trigonal As<sub>2</sub>Ga<sub>2</sub>Te<sub>5</sub> (P-3m1); r²SCAN+rVV10; formation energy per atom -0.2 eV/atom
orthorhombic BrN<sub>3</sub>Pb (Pnma); r²SCAN, of the electrons alone, at long wavelengths; birefringence Δn 0.361; refractive index (RI) 2.280
potassium lutetium tetrafluoride (KLuF₄) (Cmcm); DFT-r2SCAN; high-frequency dielectric constant ε<sub>∞</sub> 1.93; frequency of the lowest-lying optic mode at the zone centre 28 1/cm; highest phonon frequency at Γ with the non-analytical term correction 558 1/cm
BaPdP (P-6m2); DFT-r2SCAN; phonon-limited resistivity at room temperature along the most conductive direction (r2SCAN) 20.09 μΩ cm; r2SCAN electrical resistivity anisotropy ratio (max/min) 28.16; phonon-limited resistivity at 77 K from the Ziman formula (r2SCAN) 5.15 μΩ cm; phonon-limited (1/ρ)(dρ/dT) at room temperature from r2SCAN 0.36 % per K; Drude momentum relaxation time at room temperature calculated with r²SCAN 8.4 fs; r2SCAN plasma frequency 4.43 eV
cubic Al<sub>16</sub>Li<sub>6</sub>Rh<sub>7</sub> (Fm-3m); r²SCAN, for the best-conducting or the mean polarisation (remark: above a zero of ε1 at 2.40 eV that is too damped to count); ħω_p of the lowest plasmon (most conductive polarisation or polarisation average) 17.11 eV
tetragonal Br<sub>2</sub>F<sub>2</sub>GaTl (P4/mmm); DFT-r2SCAN; crystallographic density D<sub>x</sub> 5.90 g/cm^3
cubic Al<sub>3</sub>As<sub>4</sub>In (P-43m); r²SCAN+rVV10; formation energy per atom -0.5 eV/atom
hexagonal LiRh<sub>6</sub>Si<sub>4</sub> (P-6m2); PBEsol with the coupling to phonons; Sommerfeld constant γ 14.31 mJ/(mol K²)